Calculated properties

Formula	Space group	Case	Method	Remark	E_form [eV atom⁻¹]	measured
rhombohedral Ge2BiSb3S8	R3m, #160	-	PET-OMAD-S (machine-learned potential)	doubtful: it includes the strain energy of another functional's geometry	-0.25	-
rhombohedral SbBPAs	R3m, #160	-	MACE-MPA-0 (machine-learned potential)	-	0.19	-
Sn3GeSi2N8	Pm	-	PET-MAD-S 1.6 (machine-learned potential)	-	-0.28	-
Nb4VN5	I4/mmm	-	PET-OMat-S (machine-learned potential)	-	-0.95	-
alpha-GaPO4	-	-	PBEsol	doubtful: it includes the strain energy of another functional's geometry	-2.06	formation enthalpy = -1413 kJ/mol, or -2.441 eV/atom (trigonal)
rhombohedral In3Ga4As3Sb4	R3m, #160	-	PBEsol	doubtful: it includes the strain energy of another functional's geometry	-0.12	-
HfSeTe	-	free-standing 2D crystal	PBE	-	-1.08	-
orthorhombic Hf3NbSi8	C222, #21	-	r²SCAN+rVV10	doubtful: it includes the strain energy of another functional's geometry	-0.52	-